First-principles data

orthorhombic Ca-Mg-Ag compound CaMg10Ag2 in Fmmm; r²SCAN; 4d-projected electron count per Ag site in the occupied bands: 9.9; centroid of the occupied Ag 4d PDOS (EF = 0): -5.30 eV
Na8HfP4 in Fd-3m; r²SCAN; 5d-projected electron count per Hf site in the occupied bands: 3.1; 3p-projected electron count per P site in the occupied bands: 4.5; normalized first moment of the occupied P 3p projected density of states about the VBM: -1.14 eV